- aqueous oxidation of the Si-Si bond of Si(SiH3)(PH2)(OH)-SiH3 (a cluster model of silicon with phosphorus) by peracetic acid, stepwise oxidation mechanism, 3 additional explicit waters, etchant concentration 1 mol/L: PBE0-D3(BJ)/SMD//B3LYP-D4 (remark: this method missed its lab check; the change with temperature is unreliable) log₁₀(k_TST/s⁻¹) per bond (80 °C, [etchant] = 1 M) -0.4
- attack of aqueous HO2⁻ on the Si model cluster SiH2(SiH3)-SiH3 that splits the Si–Si bond while preserving the anion's O–O linkage, 1 M etchant, 3 more waters treated explicitly, associative channel: r²SCAN-D4/SMD//B3LYP-D4 (remark: this method missed its lab check; the change with temperature is unreliable; rough, as its top isn't a saddle) log₁₀(k_TST/s⁻¹) per bond (80 °C, [etchant] = 1 M) 0.9
- aqueous-phase oxidation of Si(OH)3-SiH3 (a model cluster for silicon) by HO2⁻ at the Si-Si bond, 1 further explicit water, etchant at 1 mol/L, multistep oxidation: r²SCAN-D4/SMD//B3LYP-D4 (remark: this method missed its lab check; the change with temperature is unreliable; with so few waters the separated reactants lie too high, so the etchant seems too reactive) log₁₀(k_TST/s⁻¹) per bond (80 °C, [etchant] = 1 M) 9.4
- Si-O bond-breaking step in wet etching of low-k OSG (modeled by the Si(CH3)(OH)2-OH cluster) by aqueous F⁻, 1 M etchant, 3 more waters treated explicitly, associative channel: PBE0-D3(BJ)/SMD//B3LYP-D4 (remark: this method missed its lab check; the change with temperature is unreliable) log₁₀(k_TST/s⁻¹) per bond (80 °C, [etchant] = 1 M) -1.4
- the aqueous cleavage of the Si-N bond of Si(NH2)2F-NHSiH3 (a cluster model of silicon nitride) by water, 6 further explicit waters, in pure water, associative path: ωB97M-V/C-PCM//B3LYP-D4 (remark: this method missed its lab check; the change with temperature is unreliable; ωB97M-V's Si-N barriers are far below those from measured etch rates) lg(k/s⁻¹) per bond from Eyring theory in pure H2O at 80 °C 1.5, lg(k/s⁻¹) per bond from Eyring theory in pure H2O at 160 °C 1.5
- cleavage of the Si–N bond by HF in water for the Si(CH3)3-NHSiH3 cluster model of SiCN, 1 M etchant, 3 more waters treated explicitly, associative channel: r²SCAN-D4/SMD//B3LYP-D4 (remark: this method missed its lab check; the change with temperature is unreliable; ωB97M-V's Si-N barriers are far below those from measured etch rates) log₁₀(k_TST/s⁻¹) per bond (80 °C, [etchant] = 1 M) 4.9
- the aqueous cleavage of the Si-O bond of Si(OSiH3)(OH)2-OSiH3 (a cluster model of SiO2) by NH2O⁻, 3 further explicit waters, etchant at 1 mol/L, associative path: LC-ωPBE-D3(BJ)/SMD//B3LYP-D4 (remark: this method missed its lab check; the change with temperature is unreliable) log₁₀(k_TST/s⁻¹) per bond (80 °C, [etchant] = 1 M) 3.2
- aqueous SiF3-OSi(OH)3 + NH2O⁻ reaction (Si–O cleavage, SiO2 cluster model), 1 M etchant, 3 more waters treated explicitly, associative channel: PBE0-D3(BJ)/SMD//B3LYP-D4 (remark: this method missed its lab check; the change with temperature is unreliable) log₁₀(k_TST/s⁻¹) per bond (80 °C, [etchant] = 1 M) 3.9
- oxidative reaction of CH3C(O)OOH with the Si–Si linkage of the silicon model cluster SiH2(OH)–SiH(SiH3)2 in aqueous medium, stepwise oxidation mechanism, 3 additional explicit waters, etchant concentration 1 mol/L: LC-ωPBE-D3(BJ)/SMD//B3LYP-D4 (remark: this method missed its lab check; the change with temperature is unreliable) log₁₀(k_TST/s⁻¹) per bond (80 °C, [etchant] = 1 M) -3.4
- hydrolysis of the Y–O bond in the Y2O3 cluster model Y(OH)F(H2O)-OY(OH)2(H2O) by H2O in aqueous solution, 3 extra explicit H2O, pure water, hydrolysis reaction: PBE0-D3(BJ)/SMD//B3LYP-D4 (remark: this method missed its lab check; the change with temperature is unreliable; the metal has fewer neighbors than in many solids, so may react far more easily than its film; the metal may hold too few waters; ωB97M-V's barriers on metals are below measured ones; forms with a further bridge, which can be much lower, were left out) lg(k/s⁻¹) per bond from Eyring theory in pure H2O at 80 °C 7.2, lg(k/s⁻¹) per bond from Eyring theory in pure H2O at 160 °C 7.9
- breaking of the silicon-silicon bond in SiH(OH)2-SiH3 (a molecular model of silicon) by liquid water, in neat water with 3 additional explicit waters, direct route without adduct formation: DLPNO-CCSD(T)/CBS//B3LYP-D4 plus ωB97M-V/SMD solvation (remark: this method missed its lab check; the change with temperature is unreliable) lg(k/s⁻¹) per bond from Eyring theory in pure H2O at 80 °C -4.4, lg(k/s⁻¹) per bond from Eyring theory in pure H2O at 160 °C -2.8
- aqueous-phase reaction of F⁻ with the aluminum silicate model cluster Si(OH)3–OAl(OH)2(H2O) that breaks the Si–O bond, 1 M etchant, 3 more waters treated explicitly, associative channel: ωB97M-V/C-PCM//B3LYP-D4 (remark: this method missed its lab check; the change with temperature is unreliable; the metal has fewer neighbors than in many solids, so may react far more easily than its film; the metal may hold too few waters; forms with a further bridge, which can be much lower, were left out) log₁₀(k_TST/s⁻¹) per bond (80 °C, [etchant] = 1 M) 3.0